{"compound": "tetragonal Y3Pt12Ga", "space_group": "P4/mmm", "system": "neutral Pt vacancy (site 4 of 5), 32-atom supercell, referenced to the pure elements", "method": "PET-OMAD-S (machine-learned potential)", "defect formation enthalpy ΔHf [eV]": 1.5}